DFT results

[DFT-PBE] LaSb (F-43m): net spin moment = 0.00 μB per atom
[DFT (r2SCAN)] TlZnCl4 (P-3): crystal density = 4.30 g/cm^3, decomposition energy (negative if stable) = 33 meV atom⁻¹, cohesive energy = 2.60 eV atom⁻¹
[DFT-PBE] BaSr2ScSe4Cl (I4/mcm): formation enthalpy = -2.00 eV atom⁻¹
[DFT-PBE] RbSbF6 (Fm-3m): atomic volume = 27.0 Å³ per atom
[DFT (r2SCAN)] Dy2SiTe (R-3m): ħω_p (minimum over directions) = 1.76 eV, maximum plasma frequency over all directions = 2.05 eV, square root of the Fermi-surface average of v_F² = 5.82 10⁵ m/s, resistivity–mean free path product = 75.6 10⁻¹⁶ Ω m², ρλ along the best axis = 70.0 10⁻¹⁶ Ω m², resistivity–mean free path product along the least favorable axis = 90.2 10⁻¹⁶ Ω m²
[DFT-PBE] BaSnSb2 (I-42d): crystal density = 5.33 g/cm^3, decomposition energy (negative if stable) = 126 meV atom⁻¹, cohesive energy = 3.05 eV atom⁻¹, density of states at the Fermi energy = 0.11 per eV per atom
[hybrid DFT (HSE06)] CaSO4 (I-42m): calculated bandgap = 7.78 eV
[an optimally tuned hybrid (PBE-based, with a spin-orbit correction)] orthorhombic LiInS2: offset of the lowest direct gap above the band gap, calculated with the optimally tuned hybrid = 0.00 eV